Computed values

Within r²SCAN, LaPd$_{6}$Si$_{6}$ [Ibam] is found to have an unscreened Drude plasma energy of 2.87 eV, a lowest bare plasma energy over all polarisations of 2.33 eV, a lowest volume plasmon energy E$_{p}$ of 16.40 eV, a percentage of solar radiation absorbed by an opaque slab of 46 %, a VLT (10 nm film) of 23 % and a hyperbolic spectral bandwidth Δ(ħω) of 0.00 eV. Within r²SCAN, Au$_{2}$BiGa [R-3m] is found to have an unscreened Drude plasma energy of 7.96 eV, a lowest bare plasma energy over all polarisations of 7.74 eV, a lowest volume plasmon energy E$_{p}$ of 10.42 eV, a plasmonic figure of merit −ε′/ε″ at 633 nm of 1.2, a percentage of solar radiation absorbed by an opaque slab of 21 % and a VLT (10 nm film) of 19 %. Within r²SCAN, InRu$_{4}$Zr$_{5}$ [P4/mmm] is found to have an unscreened Drude plasma energy of 2.59 eV, a lowest bare plasma energy over all polarisations of 2.12 eV, a lowest volume plasmon energy E$_{p}$ of 12.24 eV, a percentage of solar radiation absorbed by an opaque slab of 43 %, a VLT (10 nm film) of 20 % and a hyperbolic spectral bandwidth Δ(ħω) of 0.00 eV. Cu$_{3}$Mg$_{4}$Rh [P4/mmm] was studied in r²SCAN, where its unscreened Drude plasma energy equals 6.54 eV, its lowest bare plasma energy over all polarisations equals 6.22 eV, its lowest volume plasmon energy E$_{p}$ equals 14.10 eV, its plasmonic figure of merit −ε′/ε″ at 633 nm equals 0.78, its percentage of solar radiation absorbed by an opaque slab equals 24 % and its VLT (10 nm film) equals 29 %. Within r²SCAN+rVV10, CaLaCu [I4mm] is found to have an unscreened Drude plasma energy of 3.36 eV, a lowest bare plasma energy over all polarisations of 2.99 eV, a lowest volume plasmon energy E$_{p}$ of 10.64 eV, a plasmonic figure of merit −ε′/ε″ at 633 nm of 0.54, a percentage of solar radiation absorbed by an opaque slab of 39 % and a VLT (10 nm film) of 35 %. Within r²SCAN, As$_{2}$Nb$_{6}$Ni [P-62m] is found to have an unscreened Drude plasma energy of 2.92 eV, a lowest bare plasma energy over all polarisations of 2.75 eV, a lowest volume plasmon energy E$_{p}$ of 20.05 eV, a percentage of solar radiation absorbed by an opaque slab of 40 %, a VLT (10 nm film) of 18 % and a hyperbolic spectral bandwidth Δ(ħω) of 0.00 eV. Within r²SCAN, Ag$_{2}$Ni$_{4}$Si$_{7}$ [C2/m] is found to have an unscreened Drude plasma energy of 4.02 eV, a lowest bare plasma energy over all polarisations of 2.52 eV, a lowest volume plasmon energy E$_{p}$ of 18.34 eV, a percentage of solar radiation absorbed by an opaque slab of 44 %, a VLT (10 nm film) of 22 % and a hyperbolic spectral bandwidth Δ(ħω) of 0.23 eV. Within r²SCAN, Zn2In3 [P63/mmc] is found to have an unscreened Drude plasma energy of 6.70 eV, a lowest bare plasma energy over all polarisations of 6.50 eV, a lowest volume plasmon energy E$_{p}$ of 11.26 eV, a plasmonic figure of merit −ε′/ε″ at 633 nm of 1.5, a percentage of solar radiation absorbed by an opaque slab of 16 % and a VLT (10 nm film) of 14 %. Ag$_{2}$Al$_{3}$Y$_{2}$ [C2/m] was studied in r²SCAN, where its unscreened Drude plasma energy equals 3.50 eV, its lowest bare plasma energy over all polarisations equals 2.97 eV, its lowest volume plasmon energy E$_{p}$ equals 13.42 eV, its plasmonic figure of merit −ε′/ε″ at 633 nm equals 0.25, its percentage of solar radiation absorbed by an opaque slab equals 41 % and its VLT (10 nm film) equals 30 %. La3Mg7Rh4 [C2/m] was studied in r²SCAN, where its unscreened Drude plasma energy equals 3.09 eV, its lowest bare plasma energy over all polarisations equals 2.57 eV, its lowest volume plasmon energy E$_{p}$ equals 11.86 eV, its plasmonic figure of merit −ε′/ε″ at 633 nm equals 0.25, its percentage of solar radiation absorbed by an opaque slab equals 37 % and its VLT (10 nm film) equals 25 %. GaPd$_{2}$Zr [Pmmn] was studied in r²SCAN, where its unscreened Drude plasma energy equals 3.43 eV, its lowest bare plasma energy over all polarisations equals 3.35 eV, its lowest volume plasmon energy E$_{p}$ equals 13.49 eV, its percentage of solar radiation absorbed by an opaque slab equals 47 %, its VLT (10 nm film) equals 22 % and its hyperbolic spectral bandwidth Δ(ħω) equals 0.00 eV. Heusler LiAg2Sn [Fm-3m] was studied in r²SCAN, where its unscreened Drude plasma energy equals 7.11 eV, its lowest volume plasmon energy E$_{p}$ equals 1.89 eV, its width of the transparency window above the plasmon equals 0.00 eV, its percentage of solar radiation absorbed by an opaque slab equals 32 %, its VLT (10 nm film) equals 40 % and its average imaginary part of the interband relative permittivity (800–2500 nm) equals 11.